Formula, Symmetry, System, Theory, Electronic DOS in a window of about ±0.2 eV centered on the Fermi energy [states/eV per atom], Strain energy per atom [meV atom⁻¹], avg. in-plane stress (+ = tension) [GPa]
ordered Hf₀.₅Zr₀.₅MoN₂, Pmm2, +1% isotropic strain within the (001) plane, r²SCAN, 0.247, 4.120, 6.059